Relaxed structures from a DFT study of these cases:
- an O vacancy with 2 N in place of 2 O beside it near the interface of orthorhombic HfO2(100) on amorphous SiO2
- an O vacancy near the interface of orthorhombic HfO2(100) on amorphous SiO2

They can include metastable forms and reference structures, such as a clean host or a free molecule. Learned potentials proposed many of the starting structures, and made any amorphous part.

A periodic cell (Hf50N2O171Si37), relaxed in r2SCAN:
260
Lattice="11.2608 0 0 0.0512 11.2991 0 0 0 25.829" pbc="T T T"
O 11.153 10.232 0.045
O 6.705 1.074 0.124
O 2.87 6.018 0.143
O 4.938 7.649 0.206
O 9.273 1.877 0.255
O 0.348 6.76 0.309
O 7.244 8.846 0.265
O 4.867 4.143 0.412
O 2.447 10.919 0.386
Hf 2.412 1.844 0.95
Hf 9.082 4.097 0.936
Hf 1.097 4.958 0.961
Hf 3.551 9.294 1.071
Hf 11.258 8.572 1.179
Hf 6.817 10.693 1.245
Hf 5.889 2.787 1.337
Hf 4.62 5.88 1.268
Hf 10.427 0.616 1.438
Hf 8.205 7.375 1.393
O 8.766 10.703 1.743
O 4.234 1.594 1.78
O 10.874 3.669 1.836
O 6.56 6.18 1.858
O 1.861 8.415 1.881
O 7.685 3.311 2.398
O 2.032 3.394 2.431
O 5.325 10.052 2.381
O 0.96 1.091 2.468
O 9.904 7.895 2.543
O 8.87 5.581 2.564
O 4.165 7.875 2.624
O 6.478 1.011 2.707
O 3.228 5.566 2.651
O 11.01 10.189 2.671
O 0.733 6.1 2.94
O 5.308 3.977 3.03
O 7.496 8.619 2.985
O 3.027 10.67 3.028
O 9.779 1.613 3.116
Hf 4.608 0.512 3.592
Hf 0.283 2.841 3.612
Hf 7.047 5.091 3.623
Hf 2.434 7.303 3.603
Hf 9.256 9.652 3.704
Hf 5.645 8.561 3.938
Hf 7.935 1.797 4.004
Hf 3.439 4.061 4.009
Hf 10.279 6.276 4.01
Hf 1.271 10.842 3.982
O 3.493 1.961 4.46
O 10.303 4.212 4.504
O 5.813 6.491 4.462
O 1.26 8.749 4.492
O 8.07 11.041 4.504
O 7.288 3.549 5.033
O 9.546 8.074 5.039
O 5.059 10.313 4.991
O 0.519 1.298 5.058
O 2.762 5.812 5.114
O 1.678 3.552 5.19
O 8.443 5.801 5.194
O 3.931 8.059 5.207
O 10.688 10.342 5.248
O 6.162 1.286 5.285
O 4.671 4.241 5.722
O 0.185 6.505 5.722
O 6.925 8.775 5.67
O 2.454 11.05 5.731
O 9.136 1.999 5.752
Hf 4.587 6.341 6.243
Hf 2.32 1.813 6.266
Hf 9.079 4.061 6.264
Hf 0.101 8.604 6.258
Hf 6.834 10.84 6.254
Hf 10.346 0.619 6.615
Hf 5.869 2.859 6.626
Hf 1.39 5.132 6.649
Hf 8.096 7.398 6.576
Hf 3.64 9.64 6.59
O 10.914 3.963 7.145
O 6.423 6.187 7.099
O 1.941 8.48 7.111
O 8.662 10.763 7.131
O 4.14 1.722 7.168
O 9.891 7.918 7.61
O 5.382 10.208 7.594
O 0.868 1.14 7.676
O 7.645 3.402 7.682
O 3.197 5.641 7.69
O 2.042 3.376 7.829
O 8.781 5.651 7.819
O 4.316 7.925 7.779
O 11.037 10.18 7.813
O 6.534 1.123 7.915
O 7.507 8.507 8.321
O 9.758 1.738 8.409
O 5.311 3.91 8.408
O 0.793 6.217 8.374
O 3.054 10.757 8.396
Hf 9.21 9.678 8.831
Hf 4.761 0.6 8.909
Hf 0.199 2.869 8.864
Hf 6.959 5.201 8.898
Hf 2.563 7.439 8.872
Hf 3.505 4.086 9.242
Hf 10.173 6.395 9.156
Hf 1.226 10.854 9.233
Hf 7.894 1.889 9.313
Hf 5.669 8.595 9.297
O 5.715 6.504 9.725
O 1.257 8.774 9.652
O 10.381 4.34 9.852
O 8.325 11.206 9.914
O 3.59 1.97 9.958
O 2.727 5.801 10.231
O 9.532 8.106 10.185
O 5.211 10.399 10.153
O 0.498 1.361 10.341
O 1.666 3.531 10.338
O 10.663 10.307 10.329
O 7.294 3.688 10.359
O 8.42 5.923 10.397
O 3.896 8.041 10.389
O 6.173 1.416 10.566
O 6.911 8.818 11.01
O 9.092 2.185 11.148
O 4.57 4.295 11.073
O 11.279 6.558 11.059
O 2.169 11.051 11.123
Hf 2.256 1.777 11.416
Hf 0.091 8.598 11.35
Hf 9.036 4.244 11.476
Hf 1.245 5.084 11.538
Hf 4.377 6.44 11.539
Hf 9.754 0.343 11.585
Hf 6.494 10.792 11.744
Hf 8.165 7.509 11.893
Hf 5.963 3.024 12.019
O 6.377 6.205 12.164
O 1.727 8.584 12.395
O 10.849 3.986 12.46
O 8.318 10.91 12.536
O 2.447 6.085 12.8
O 9.824 8.431 12.814
O 5.922 1.223 13.019
N 1.964 3.313 13.033
O 8.859 5.759 12.988
N 11.133 10.695 13.032
O 3.252 0.803 13.128
Hf 1.965 10.355 13.086
O 7.623 3.676 13.165
O 5.155 10.264 13.19
O 4.664 3.318 13.498
O 4.565 7.186 13.479
O 7.242 8.035 13.638
Si 6.115 6.901 13.68
Si 4.726 0.41 13.811
Si 0.471 3.672 13.793
Si 10.279 9.516 13.989
Si 7.98 4.983 14.146
Si 3.252 3.465 14.205
Si 2.165 5.969 14.44
O 0.699 5.156 14.466
O 11.104 2.441 14.589
O 6.63 5.709 14.688
O 0.183 8.777 14.864
O 2.631 9.797 14.863
O 3.233 4.903 14.971
O 9.071 9.709 15.067
O 4.745 0.68 15.426
O 2.877 2.407 15.399
O 8.938 4.85 15.446
O 2.139 7.225 15.427
Si 1.648 8.758 15.581
O 0.339 0.238 16.047
Si 11.061 1.766 16.062
Si 4.07 1.861 16.341
O 9.362 7.38 16.345
O 9.497 1.699 16.448
O 5.068 3.137 16.532
Si 8.97 8.964 16.515
Si 9.421 5.801 16.698
O 0.589 2.756 17.079
O 1.38 9.303 17.096
O 10.858 5.196 17.15
O 7.509 9.099 17.258
Si 0.262 10.468 17.294
O 7.496 3.055 17.367
O 10.07 9.745 17.436
O 3.58 1.458 17.85
Si 8.765 2.19 17.798
Si 6.023 3.546 17.762
Si 11.146 3.863 18.04
O 8.559 5.559 18.023
O 6.038 5.119 18.168
O 0.398 0.147 18.576
O 8.316 0.888 18.613
O 9.81 3.126 18.619
Si 6.916 8.886 18.773
O 5.544 2.687 19.046
Si 7.296 5.804 18.965
O 5.318 9 19.121
O 7.244 7.379 19.214
Si 4.189 1.854 19.322
O 0.813 4.268 19.28
O 1.26 6.881 19.653
O 7.63 9.947 19.755
Si 8.362 0.031 19.97
O 0.598 9.393 19.992
O 4.595 0.512 20.099
Si 0.174 10.929 20.085
Si 1.197 5.409 20.334
O 3.276 2.69 20.391
O 7.487 5.091 20.401
Si 1.509 8.214 20.545
O 3.049 8.687 20.484
O 9.893 11.006 20.468
Si 4.654 8.766 20.599
O 2.662 5.145 20.934
O 7.737 0.94 21.122
O 0.923 0.509 21.151
O 5.097 4.38 21.167
O 5.209 7.426 21.322
Si 3.588 3.933 21.42
O 0.189 5.468 21.611
Si 4.634 0.174 21.688
Si 6.594 4.644 21.671
O 5.083 9.918 21.667
O 0.951 7.933 22.045
O 7.213 3.287 22.263
O 3.207 0.374 22.355
Si 7.144 1.69 22.385
O 5.635 1.13 22.531
Si 1.657 0.683 22.562
O 6.506 5.779 22.827
Si 0.42 6.58 22.78
Si 5.468 7.025 22.871
O 3.41 3.691 23.02
O 1.413 2.168 23.155
O 4.082 6.697 23.621
O 10.327 6.701 23.645
O 8.035 1.376 23.713
O 6.178 8.228 23.718
O 1.185 10.902 23.66
O 1.607 6.218 23.802
Si 2.549 2.864 24.123
Si 2.808 6.956 24.622
O 3.339 1.742 24.952
O 2.64 8.483 25.13
Si 7.901 1.906 25.215
Si 10.147 6.413 25.243
Si 5.873 8.685 25.218
Si 1.137 11.073 25.246
O 1.9 3.582 25.486
O 10.65 4.768 25.505
O 7.424 3.409 25.585
O 5.198 10.108 25.6
O 0.594 1.245 25.772
O 8.603 5.871 25.796
O 9.65 7.966 25.822

A periodic cell (Hf50N2O171Si37), relaxed in r2SCAN:
260
Lattice="11.2608 0 0 0.0512 11.2991 0 0 0 25.829" pbc="T T T"
O 9.638 7.994 0.001
O 11.15 10.25 0.036
O 6.699 1.098 0.137
O 2.862 6.034 0.164
O 4.926 7.665 0.225
O 9.263 1.924 0.304
O 0.333 6.781 0.324
O 7.23 8.866 0.276
O 4.846 4.159 0.429
O 2.438 10.937 0.396
Hf 2.4 1.865 0.95
Hf 9.066 4.134 0.957
Hf 1.083 4.973 0.951
Hf 3.537 9.311 1.085
Hf 11.244 8.598 1.184
Hf 4.609 5.895 1.289
Hf 6.798 10.714 1.256
Hf 10.42 0.635 1.444
Hf 5.875 2.809 1.357
Hf 8.191 7.401 1.404
O 4.218 1.614 1.79
O 8.751 10.725 1.751
O 10.859 3.706 1.85
O 6.548 6.199 1.872
O 1.845 8.435 1.89
O 7.67 3.338 2.422
O 2.016 3.419 2.43
O 5.311 10.077 2.401
O 0.943 1.117 2.472
O 8.854 5.608 2.579
O 4.145 7.904 2.65
O 9.887 7.923 2.553
O 6.462 1.038 2.718
O 3.217 5.591 2.67
O 10.996 10.211 2.672
O 5.289 4.001 3.044
O 0.717 6.126 2.956
O 7.475 8.64 3
O 3.009 10.693 3.041
O 9.765 1.633 3.131
Hf 4.591 0.536 3.606
Hf 0.261 2.866 3.618
Hf 7.026 5.118 3.643
Hf 2.41 7.322 3.615
Hf 9.235 9.683 3.709
Hf 7.917 1.826 4.019
Hf 3.415 4.082 4.02
Hf 10.261 6.301 4.019
Hf 5.627 8.58 3.964
Hf 1.253 10.864 3.988
O 3.465 1.978 4.472
O 10.284 4.234 4.523
O 5.79 6.513 4.479
O 1.238 8.772 4.503
O 8.042 11.068 4.516
O 5.029 10.337 5.018
O 0.496 1.32 5.064
O 7.266 3.577 5.056
O 2.727 5.831 5.122
O 9.522 8.1 5.051
O 1.655 3.569 5.205
O 8.421 5.828 5.208
O 3.918 8.072 5.249
O 10.656 10.372 5.24
O 6.13 1.315 5.291
O 4.644 4.267 5.729
O 0.148 6.523 5.742
O 6.905 8.805 5.691
O 2.424 11.065 5.743
O 9.106 2.028 5.779
Hf 2.284 1.829 6.278
Hf 9.063 4.096 6.289
Hf 4.543 6.349 6.272
Hf 0.064 8.632 6.259
Hf 6.807 10.873 6.265
Hf 10.323 0.645 6.62
Hf 5.844 2.888 6.642
Hf 8.077 7.418 6.59
Hf 3.612 9.658 6.614
Hf 1.352 5.143 6.659
O 6.385 6.226 7.116
O 1.903 8.489 7.116
O 8.636 10.791 7.14
O 4.105 1.756 7.186
O 10.889 3.958 7.173
O 9.857 7.956 7.638
O 5.374 10.219 7.632
O 0.83 1.168 7.686
O 7.616 3.445 7.707
O 3.147 5.652 7.688
O 8.755 5.69 7.835
O 11.024 10.194 7.777
O 6.497 1.162 7.915
O 1.998 3.389 7.861
O 4.24 7.961 7.865
O 7.476 8.518 8.342
O 5.264 3.944 8.413
O 0.757 6.246 8.377
O 3.03 10.785 8.369
O 9.731 1.728 8.457
Hf 9.185 9.706 8.829
Hf 4.713 0.638 8.915
Hf 0.173 2.885 8.921
Hf 6.927 5.238 8.905
Hf 2.466 7.456 8.886
Hf 10.157 6.449 9.216
Hf 1.198 10.863 9.209
Hf 7.87 1.934 9.323
Hf 3.447 4.065 9.266
Hf 5.657 8.646 9.302
O 5.618 6.552 9.708
O 1.201 8.796 9.654
O 10.294 4.358 9.834
O 8.176 11.207 9.91
O 3.502 1.953 9.981
O 2.719 5.826 10.215
O 9.544 8.18 10.242
O 5.091 10.423 10.208
O 10.612 10.388 10.24
O 0.519 1.309 10.363
O 1.612 3.555 10.408
O 7.245 3.735 10.368
O 8.368 5.985 10.398
O 6.111 1.462 10.539
O 3.85 8.175 10.59
O 6.898 8.865 10.977
O 4.569 4.283 11.064
O 11.257 6.572 11.071
O 2.236 10.864 11.084
O 9.005 2.217 11.179
Hf 2.228 1.64 11.513
Hf 8.987 4.277 11.485
Hf 4.398 6.387 11.485
Hf 0.094 8.787 11.469
Hf 9.799 0.356 11.595
Hf 1.226 5.136 11.593
Hf 6.629 10.893 11.608
Hf 8.205 7.576 11.892
Hf 5.929 3.026 12.042
O 6.335 6.289 12.165
O 1.766 8.335 12.328
Hf 3.273 9.571 12.348
O 10.807 3.95 12.413
O 8.337 10.876 12.508
O 2.68 5.92 12.776
O 3.465 0.804 12.932
O 9.848 8.323 12.881
N 11.009 10.589 12.86
O 6.083 1.21 13.034
O 8.787 5.803 12.985
N 1.904 3.194 13.089
O 5.21 10.267 13.092
O 7.505 3.771 13.187
O 4.551 7.56 13.275
O 4.616 3.286 13.518
Si 6.068 7.109 13.609
O 7.243 8.172 13.596
Si 4.828 0.444 13.763
Si 0.416 3.675 13.757
Si 10.309 9.521 13.966
Si 7.841 5.102 14.137
Si 3.194 3.377 14.237
O 0.692 5.264 14.198
O 2.779 9.746 14.284
Si 2.212 5.946 14.374
O 6.491 5.892 14.641
O 10.967 2.598 14.681
O 0.244 8.808 14.811
O 3.111 4.803 15.043
O 9.143 9.725 15.1
O 2.267 7.289 15.211
Si 1.809 8.863 15.202
O 4.828 0.659 15.381
O 2.892 2.288 15.416
O 8.771 4.952 15.451
O 0.402 0.298 15.942
Si 11.042 1.774 16.077
Si 4.13 1.811 16.331
O 9.444 7.395 16.371
O 9.498 1.594 16.517
O 5.066 3.141 16.505
Si 9.151 8.996 16.555
Si 9.405 5.816 16.689
O 1.749 9.461 16.734
O 10.824 5.104 17.041
O 0.577 2.709 17.141
Si 0.542 10.469 17.13
O 7.504 3.106 17.274
O 7.724 9.172 17.368
O 10.375 9.703 17.38
Si 6.038 3.588 17.714
O 3.696 1.387 17.846
Si 8.706 2.186 17.788
Si 11.097 3.84 18.038
O 6.079 5.163 18.121
O 8.617 5.591 18.066
O 0.805 0.037 18.471
O 8.088 0.963 18.626
O 9.759 3.107 18.621
Si 7.045 8.928 18.843
O 5.578 2.751 19.019
Si 7.322 5.824 18.968
O 5.434 9.068 19.153
Si 4.267 1.854 19.312
O 0.732 4.305 19.277
O 7.288 7.395 19.252
O 1.282 6.889 19.654
Si 8.424 0.099 19.942
O 7.769 9.954 19.863
Si 0.331 10.942 19.947
O 0.557 9.362 20.029
O 4.724 0.552 20.127
O 10.044 11.245 20.111
Si 1.178 5.42 20.331
O 3.306 2.673 20.354
O 7.474 5.087 20.394
O 3.077 8.726 20.408
Si 1.544 8.223 20.541
Si 4.686 8.793 20.586
O 2.642 5.108 20.909
O 1.023 0.463 21.107
O 7.934 0.928 21.216
O 5.091 4.375 21.171
O 5.194 7.439 21.322
Si 3.583 3.913 21.399
O 0.186 5.499 21.62
Si 4.697 0.192 21.709
Si 6.589 4.643 21.668
O 5.076 9.921 21.691
O 1.05 7.926 22.062
O 7.229 3.291 22.253
O 3.273 0.447 22.367
Si 7.231 1.696 22.409
Si 1.702 0.681 22.539
O 5.74 1.093 22.554
O 6.496 5.785 22.819
Si 0.444 6.601 22.792
Si 5.458 7.032 22.871
O 3.399 3.679 23.002
O 1.405 2.159 23.133
O 4.076 6.702 23.63
O 10.347 6.748 23.652
O 6.166 8.23 23.731
O 1.231 10.909 23.653
O 8.096 1.427 23.759
O 1.605 6.206 23.834
Si 2.528 2.868 24.109
Si 2.806 6.964 24.636
O 3.321 1.758 24.955
O 2.635 8.493 25.14
Si 10.138 6.443 25.246
Si 5.859 8.697 25.228
Si 1.139 11.09 25.239
Si 7.9 1.941 25.253
O 1.878 3.599 25.47
O 10.631 4.792 25.508
O 7.406 3.44 25.615
O 5.185 10.122 25.611
O 0.584 1.259 25.767
O 8.592 5.902 25.803

A periodic cell (Hf50N2O171Si37, charge +1, net moment 1 μB), relaxed in r2SCAN:
260
Lattice="11.2608 0 0 0.0512 11.2991 0 0 0 25.829" pbc="T T T"
O 9.645 7.959 0.003
O 11.161 10.214 0.047
O 6.711 1.061 0.145
O 2.879 6.002 0.123
O 4.947 7.63 0.205
O 9.271 1.894 0.324
O 0.352 6.757 0.312
O 7.242 8.837 0.267
O 4.845 4.11 0.427
O 2.449 10.9 0.399
Hf 2.407 1.824 0.948
Hf 9.078 4.104 0.96
Hf 1.101 4.95 0.957
Hf 3.545 9.259 1.05
Hf 11.24 8.558 1.19
Hf 4.61 5.857 1.26
Hf 6.799 10.674 1.26
Hf 5.879 2.768 1.359
Hf 8.187 7.363 1.391
Hf 10.423 0.591 1.452
O 4.221 1.57 1.8
O 8.753 10.686 1.762
O 10.868 3.679 1.863
O 6.551 6.152 1.86
O 1.852 8.404 1.875
O 7.671 3.295 2.432
O 2.017 3.363 2.431
O 5.302 10.041 2.402
O 0.941 1.069 2.49
O 3.188 5.544 2.616
O 8.854 5.566 2.574
O 4.153 7.854 2.631
O 9.876 7.882 2.55
O 6.469 0.991 2.729
O 10.992 10.168 2.696
O 0.709 6.102 2.947
O 5.283 3.964 3.039
O 7.467 8.608 2.997
O 9.767 1.588 3.146
O 3.004 10.653 3.081
Hf 4.587 0.491 3.609
Hf 0.258 2.813 3.614
Hf 7.022 5.072 3.626
Hf 2.409 7.285 3.588
Hf 9.227 9.638 3.713
Hf 7.917 1.774 4.024
Hf 3.404 4.036 3.981
Hf 10.254 6.262 4.005
Hf 5.616 8.546 3.953
Hf 1.248 10.817 4.008
O 3.458 1.932 4.479
O 10.277 4.188 4.529
O 5.784 6.475 4.462
O 1.227 8.716 4.497
O 8.053 11.021 4.547
O 9.52 8.051 5.041
O 5.026 10.298 5.037
O 0.487 1.272 5.103
O 7.266 3.526 5.055
O 2.727 5.78 5.074
O 1.642 3.525 5.173
O 8.408 5.786 5.188
O 3.912 8.035 5.243
O 6.142 1.263 5.301
O 10.66 10.313 5.292
O 4.634 4.216 5.707
O 0.139 6.473 5.737
O 6.901 8.77 5.689
O 9.109 1.968 5.811
O 2.4 11.003 5.789
Hf 4.539 6.294 6.236
Hf 2.281 1.784 6.27
Hf 9.054 4.043 6.255
Hf 0.082 8.564 6.26
Hf 6.801 10.826 6.283
Hf 5.811 2.835 6.625
Hf 1.361 5.081 6.618
Hf 8.068 7.38 6.554
Hf 3.612 9.607 6.621
Hf 10.32 0.582 6.656
O 4.111 1.662 7.15
O 6.373 6.197 7.094
O 1.916 8.416 7.105
O 10.872 3.914 7.192
O 8.637 10.729 7.184
O 3.12 5.625 7.631
O 9.848 7.902 7.612
O 7.604 3.391 7.697
O 5.372 10.152 7.658
O 0.835 1.109 7.768
O 2.001 3.332 7.78
O 8.718 5.633 7.786
O 6.471 1.111 7.948
O 4.264 7.906 7.862
O 11.039 10.143 7.872
O 5.245 3.924 8.377
O 0.751 6.19 8.362
O 7.488 8.478 8.35
O 3.016 10.691 8.448
O 9.723 1.638 8.525
Hf 2.518 7.328 8.83
Hf 9.21 9.621 8.845
Hf 0.173 2.84 8.902
Hf 6.883 5.2 8.867
Hf 4.649 0.613 8.962
Hf 10.132 6.299 9.114
Hf 7.817 1.947 9.275
Hf 3.424 3.869 9.289
Hf 5.662 8.638 9.283
Hf 1.206 10.838 9.289
O 1.279 8.713 9.631
O 5.626 6.534 9.697
O 10.157 4.266 9.772
O 3.505 1.944 9.856
O 8.242 11.17 9.959
O 2.756 5.761 10.225
O 9.599 8.033 10.178
O 1.496 3.619 10.259
O 5.093 10.383 10.276
O 7.194 3.715 10.356
O 8.328 5.971 10.373
O 10.677 10.234 10.4
O 0.478 1.248 10.562
O 6.152 1.409 10.591
O 3.865 8.099 10.602
O 11.258 6.405 11.047
O 6.978 8.893 10.952
O 8.944 2.225 11.144
O 4.601 4.242 11.061
Hf 0.197 8.421 11.299
O 2.168 10.654 11.27
Hf 9.671 0.424 11.412
Hf 8.935 4.29 11.448
Hf 4.436 6.29 11.446
Hf 1.293 4.991 11.602
Hf 6.63 10.892 11.661
Hf 8.236 7.595 11.834
Hf 5.885 2.988 12.065
O 6.38 6.359 12.136
Hf 1.578 0.997 12.318
O 10.741 3.917 12.405
O 1.753 8.185 12.401
Hf 3.392 9.312 12.366
O 8.37 11.026 12.595
O 9.908 8.757 12.693
O 2.749 5.805 12.808
O 8.817 5.873 12.965
O 3.358 0.758 13.148
O 5.996 1.187 13.078
N 1.786 3.102 13.148
O 5.195 10.245 13.121
N 11.121 11.179 13.109
O 7.476 3.834 13.158
O 4.571 7.585 13.234
O 4.545 3.287 13.52
Si 6.109 7.174 13.57
O 7.291 8.238 13.55
Si 4.784 0.392 13.844
Si 0.309 3.69 13.781
Si 10.328 9.747 13.948
Si 7.852 5.157 14.106
O 0.639 5.28 14.146
Si 3.128 3.325 14.257
O 2.825 9.669 14.266
Si 2.179 5.9 14.371
O 6.512 5.968 14.612
O 10.858 2.614 14.716
O 0.274 8.956 14.657
O 2.998 4.735 15.098
O 9.173 9.846 15.081
O 2.182 7.258 15.194
Si 1.804 8.845 15.177
O 2.869 2.228 15.442
O 8.789 4.991 15.408
O 4.828 0.613 15.457
O 0.388 0.339 15.94
Si 10.991 1.804 16.127
O 9.455 7.456 16.273
Si 4.118 1.795 16.368
O 5.042 3.138 16.489
Si 9.149 9.048 16.523
O 9.471 1.57 16.605
Si 9.402 5.878 16.644
O 1.718 9.456 16.69
O 10.817 5.17 17.02
O 0.544 2.758 17.145
Si 0.549 10.492 17.125
O 7.483 3.156 17.252
O 7.719 9.2 17.323
O 10.381 9.727 17.35
Si 6.009 3.625 17.69
Si 8.667 2.25 17.831
O 3.687 1.394 17.883
Si 11.078 3.913 18.034
O 8.584 5.676 17.998
O 6.048 5.209 18.062
O 0.855 0.036 18.46
O 9.729 3.202 18.616
O 8.013 1.075 18.706
Si 7.036 8.965 18.812
Si 7.29 5.864 18.917
O 5.552 2.812 19.008
O 5.431 9.125 19.14
O 7.256 7.43 19.218
Si 4.271 1.885 19.336
O 0.743 4.362 19.251
O 1.329 6.927 19.654
O 7.803 9.976 19.81
Si 8.425 0.13 19.945
Si 0.34 10.962 19.935
O 10.006 0.018 20.006
O 0.537 9.378 20.026
O 4.774 0.597 20.146
O 7.449 5.093 20.322
Si 1.197 5.457 20.324
O 3.294 2.68 20.376
O 3.078 8.796 20.423
Si 1.551 8.262 20.55
Si 4.692 8.836 20.582
O 2.645 5.117 20.922
O 1.014 0.463 21.116
O 5.091 4.367 21.187
O 7.966 0.853 21.287
O 5.192 7.465 21.295
Si 3.58 3.92 21.42
Si 6.605 4.642 21.625
O 0.18 5.535 21.589
Si 4.72 0.218 21.724
O 5.113 9.949 21.69
O 1.046 7.954 22.066
O 7.275 3.291 22.186
O 3.279 0.444 22.357
Si 7.251 1.703 22.418
Si 1.708 0.669 22.545
O 5.747 1.132 22.576
O 6.532 5.799 22.763
Si 0.444 6.614 22.779
Si 5.477 7.031 22.834
O 3.393 3.679 23.02
O 1.407 2.143 23.146
O 4.1 6.679 23.596
O 10.353 6.73 23.652
O 6.179 8.222 23.709
O 1.244 10.889 23.656
O 8.112 1.45 23.77
O 1.617 6.198 23.798
Si 2.532 2.85 24.119
Si 2.827 6.936 24.599
O 3.326 1.732 24.957
O 2.664 8.464 25.116
Si 10.151 6.412 25.243
Si 5.875 8.671 25.211
Si 1.146 11.056 25.242
Si 7.909 1.918 25.271
O 1.883 3.567 25.485
O 10.644 4.764 25.517
O 7.408 3.412 25.637
O 5.197 10.091 25.609
O 0.589 1.221 25.781
O 8.601 5.868 25.797
